Formula, Case, Functional, Result
aqueous [Sr(C2H6O7P2)(H2O)5], "square antiprismatic, singlet, ligand bound by 1 alcohol OH and 2 phosphoryl O, protonated at coordinated alcohol O and phosphoryl O ×2; ligand, in any protonation state: 1-hydroxyethane-1,1-diphosphonate", ωB97M-V/SMD//B3LYP-D4 with no outer waters, "intrinsic atomic orbital charge on Sr 1.77 e; intrinsic atomic orbital charge on the 1-hydroxyethane-1,1-diphosphonate ligand -1.86 e; mean intrinsic atomic orbital charge per water ligand 0.02 e; intrinsic atomic orbital charge on the most positive H 0.429 e"
aqueous [Sr(C3H2O4)(H2O)6], "square antiprismatic, singlet, ligand bound by 2 carboxyl O; ligand, in any protonation state: malonate", ωB97M-V/SMD//B3LYP-D4 with no outer waters, intrinsic atomic orbital charge on Sr 1.78 e; intrinsic atomic orbital charge on the malonate ligand -1.83 e; mean intrinsic atomic orbital charge per water ligand 0.01 e; intrinsic atomic orbital charge on the most positive H 0.424 e